First-principles data

When a H–Al defect pair (H_i–Al_Si) in α-quartz SiO2 (charge +1, spin 1/2, about C1 symmetry, nucleus: O with 1 Si at 1.67 Å and 1 Al at 1.76 Å, with the most spin) is calculated with HSE06 hybrid DFT (remark: HSE06, which gave the structure, may spread the hole too far), the Fermi contact hyperfine coupling a_iso of ¹⁷O is -37.8 MHz, the A_dip(¹⁷O) (A∥ = A_iso + 2A_dip) is -93.3 MHz, the eQV_zz/h at the ¹⁷O nucleus is -9.36 MHz, the η_EFG is 0.81, the N↑ − N↓ in the atom's Voronoi cell is 0.594 electrons and the Ns↑ − Ns↓ in the atom's PAW sphere is 0.009 electrons.

We ran PBEsol on HSE06 geometries on a vacancy–C defect pair (v_Al–C_Al) in alpha-Al2O3 (R-3c, rhombohedral) (charge +3, spin 5/2, about C1 symmetry, nucleus: O with 3 Al at 1.86 to 1.94 Å, 4.12 Å from the atom with the most spin, mean of 2 alike) and found that its Fermi contact hyperfine coupling a_iso of ¹⁷O is -4.89 MHz, its A_dip(¹⁷O) (A∥ = A_iso + 2A_dip) is -17.5 MHz, its eQV_zz/h at the ¹⁷O nucleus is -8.38 MHz and its N↑ − N↓ in the atom's Voronoi cell is 0.578 electrons.

We ran DD-PBE0 on HSE06 geometries on a Si–N defect pair (Si_Hf–N_O) in m-HfO2 (charge 0, spin 1/2, on the O site with 4 Hf at a mean 2.20 Å, about C1 symmetry, nucleus: O with 3 Hf at 2.03 to 2.11 Å, 2.62 Å from the atom with the most spin) (remark: this charge is never the stable one) and found that its Fermi contact hyperfine coupling a_iso of ¹⁷O is -3.19 MHz, its A_dip(¹⁷O) (A∥ = A_iso + 2A_dip) is -1.98 MHz, its eQV_zz/h at the ¹⁷O nucleus is -1.17 MHz and its N↑ − N↓ in the atom's Voronoi cell is 0.010 electrons.